r2SCAN predicts that an O atom (bonded to 1 In, 1 Ga and 2 Zn; 3.45 Å from the defect) at interstitial H (charge -1; as a hydroxyl; nearest metals Zn at 2.4 Å, Zn at 2.5 Å, In at 2.7 Å, Zn at 2.8 Å and Zn at 3.3 Å) in amorphous 1:1:2 indium-gallium-zinc oxide (remark: such values missed their lab check; a learned potential made the glass; metals trap two of the electrons, and in HSE06 such forms are almost never as stable as charge +1; includes a lasting rearrangement of the glass) has a ¹⁷O quadrupolar coupling constant C_Q of 2.86 MHz and a ηQ of 0.48.
r2SCAN+rVV10 predicts that a full inhibitor layer of acetic acid (bound by AcOH + OH* → C2H3O2* + H2O) on amorphous HfO2 surface with an OH density of 6.7 nm⁻² (1.19 nm² cell, 6.7 molecules per nm²) (remark: one patch of a glass that a learned potential made) has an energy of the highest occupied electronic state of the slab with respect to the vacuum level of -5.44 eV and a vacuum-referenced conduction band minimum (CBM) of the slab of -1.53 eV.
HSE06 on r2SCAN geometries gives an In atom (bonded to 5 O; to 6 O without the defect; 2.61 Å from the defect) at an O vacancy (charge +2; the missing O was bonded to 3 In; nearest metals In at 1.9 Å, In at 2.1 Å, In at 2.6 Å, Zn at 2.9 Å and Zn at 3.3 Å) in amorphous indium-zinc oxide (1:1 In:Zn) (remark: such values missed their lab check, which had only other elements; a learned potential made the glass) a ¹¹⁵In quadrupolar coupling constant C_Q of -178 MHz.
r2SCAN-D4/SMD//B3LYP-D4 predicts that Si nitride Si-N scission by H3PO4 (Si(NHSiH3)2(NH2)-NHSiH3 cluster, aqueous phase) (3 further explicit waters, etchant at 1 mol/L, associative path) (remark: this method missed its lab check) has a G(product complex) − G(separated reactants) at 25 °C of -63.4 kJ mol⁻¹.